Computed values

| crystal | space group | theory | remark | E_f [eV atom⁻¹] |
|---|---|---|---|---|
| MoReS2Te2 | Cm | r²SCAN+SOC | doubtful: it includes the strain energy of another functional's geometry | -0.39 |
| Y2Pt4InGa | P-3m1 | r²SCAN+SOC | - | -1.06 |
| Cs4RbCuSb2 | R-3m | PET-OMat-S (machine-learned potential) | - | -0.33 |
| Hf2TiSe6 | C2/m | MACE-MPA-0 (machine-learned potential) | doubtful: it includes the strain energy of another functional's geometry | -1.26 |
| MoWCoNi4Cu | I4mm | BEEF-vdW | doubtful: it includes the strain energy of another functional's geometry | 0.22 |
| YPdGa2 | Cmcm | vdW-DF2 | doubtful: it includes the strain energy of another functional's geometry | -0.57 |
| Zr4AuGe | P4/mcc | HSE | doubtful: it includes the strain energy of another functional's geometry | -0.57 |
| AgLiMnAsTe4 | I-4 | GGA-PBEsol | - | -0.10 |
| Zr3Nb2TaGe4 | P2/m | LAK | doubtful: it includes the strain energy of another functional's geometry | -0.64 |
| Sc3Pd2Cu | P4/mmm | GGA-PBEsol | - | -0.69 |
| Ca2PdAu | Fm-3m | r²SCAN+SOC | - | -0.75 |
| Al6PAs5 | C2 | vdW-DF-cx | doubtful: it includes the strain energy of another functional's geometry | -0.51 |
| GaIn5P3Sb3 | Pmm2 | TM | - | -0.08 |
| SnGe2SiS8 | P-4 | r²SCAN | - | -0.50 |
| CsSnBi | P63mc | GGA-PBEsol | - | -0.30 |
| BaSbAsO6 | P312 | HSE | - | -1.85 |